DFT results

OH-terminated amorphous SiO2 (4.1 OH nm⁻²), reaction O-[C4H12NSi]* + AlMe3 → O-AlMe2* + [C4H12NSi]Me (AlMe3 = trimethylaluminium) at a full inhibitor layer of bis(dimethylamino)dimethylsilane (bound by SiMe2(NMe2)2 + H* → SiC4H12N* + C2H7N; 2.1 per nm²), less one molecule per cell,, surface cell area 1.45 nm² / rev-vdW-DF2//r2SCAN+rVV10 (remark: not checked against measurements; one patch of a glass that a learned potential made; the reference layer relaxed to a lower form; the slab has a lower form) / transition-state energy (relative to the separated reactants) 1.01 eV / activation barrier (from the adsorbed state) 2.02 eV / reaction energy (from the separated reactants to the adsorbed products) -0.76 eV / reaction energy (from the separated reactants to the separated products) 0.20 eV
bare W(110), reaction HfCp2Me2 → Hf(C5H5)2Me* + Me* (HfCp2Me2 = bis(cyclopentadienyl)dimethylhafnium) at a full inhibitor layer of butanal (bound by butanal → C4H7O* + ½ H2; 4.0 per nm²), 1.48 nm² cell / optB88-vdW//r2SCAN+rVV10 (remark: not checked against measurements; other bonds change too; the inhibitors move aside, over an unknown barrier; the top may be a constrained point on the way into the layer) / transition-state energy (relative to the separated reactants) -0.37 eV / shift of the transition-state energy by the inhibitor (inhibited less uninhibited surface, each at its best site) 1.19 eV
Ru (0001), bare, reaction Hf(NMe2)4 → Hf(NMe2)3* + NMe2* (Hf(NMe2)4 = tetrakis(dimethylamido)hafnium) at a full inhibitor layer of aniline (bound by aniline → C6H6N* + ½ H2; 1.9 per nm²), surface cell area 1.57 nm² / rev-vdW-DF2//r2SCAN+rVV10 (remark: not checked against measurements; from a constrained structure, not a true saddle) / transition-state energy (relative to the separated reactants) 0.64 eV / activation barrier (from the adsorbed state) 1.53 eV / shift of the transition-state energy by the inhibitor (inhibited less uninhibited surface, each at its best site) 3.20 eV